Computed values

r2SCAN, Reuss's bound at 300 K run on BaCa2O3 [P-3m1, no. 164] finished: Reuss bulk modulus at 300 K by r2SCAN = 92.0 GPa
r2SCAN+rVV10, Reuss's bound at 300 K run on Ca2HfO4 [Pbam, no. 55] finished: Reuss bulk modulus at 300 K by r2SCAN = 132.0 GPa
r2SCAN, Reuss's bound at 300 K run on epsilon1-Cu3Ge [Pmmn, no. 59] finished: Reuss bulk modulus at 300 K by r2SCAN = 131.8 GPa
r2SCAN+rVV10, Reuss's bound at 300 K run on BaLa2O4 [Fd-3m, no. 227] finished: Reuss bulk modulus at 300 K by r2SCAN = 92.7 GPa
r2SCAN, Reuss's bound at 300 K run on Sr2MgAg2 [C2/c, no. 15] finished: Reuss bulk modulus at 300 K by r2SCAN = 30.8 GPa
r2SCAN, Reuss's bound at 300 K run on Bi2Mg4O9 [P-3c1, no. 165] finished: Reuss bulk modulus at 300 K by r2SCAN = 133.7 GPa
r2SCAN, Reuss's bound at 300 K run on TiNiAs2 [Pnma, no. 62] finished: Reuss bulk modulus at 300 K by r2SCAN = 122.7 GPa
r2SCAN, Reuss's bound at 300 K run on BaY2O4 [Pnma, no. 62] finished: Reuss bulk modulus at 300 K by r2SCAN = 118.8 GPa
r2SCAN+rVV10, Reuss's bound at 300 K run on PrGeBi [Cmcm] finished: Reuss bulk modulus at 300 K by r2SCAN = 62.7 GPa
r2SCAN, Reuss's bound at 300 K run on GdScO3 [Pnma] finished: Reuss bulk modulus at 300 K by r2SCAN = 168.8 GPa
r2SCAN, Reuss's bound at 300 K run on ordered Mg0.5Zn0.5SnO3 [R3, no. 146] finished: Reuss bulk modulus at 300 K by r2SCAN = 153.5 GPa
r2SCAN+rVV10, Reuss's bound at 300 K run on InSnO2 [R-3m, no. 166] finished: Reuss bulk modulus at 300 K by r2SCAN = 118.1 GPa
r2SCAN, Reuss's bound at 300 K run on Ag16InB15Se32 [I-4, no. 82] finished: Reuss bulk modulus at 300 K by r2SCAN = 69.9 GPa
r2SCAN, Reuss's bound at 300 K run on Nb3C [Pmmn] finished: Reuss bulk modulus at 300 K by r2SCAN = 199.4 GPa